- hexagonal La2O3, N–vacancy complex (N_O–V_La), net charge +1, electron spin 1/2, host O site with 4 bonds to La averaging 2.39 Å, symmetry close to C1: HSE N↑ − N↓ summed over all La atoms 0.02 electrons, N↑ − N↓ summed over all N atoms 0.66 electrons, N↑ − N↓ summed over all O atoms 0.32 electrons